Simulation summary

monoclinic ZrO2 (P21/c), Si_Zr–Mg_Zr complex, charge -1, spin 1/2, about C1 symmetry, nucleus: Zr with 7 O at 2.04 to 2.30 Å, 2.15 Å from the atom with the most spin by r²SCAN on HSE06 geometries (remark: this charge is never the stable one) → ⁹¹Zr quadrupole coupling constant C_Q -16.4 MHz, ∫(ρ↑ − ρ↓) dV over the atom's Voronoi cell -0.011 electrons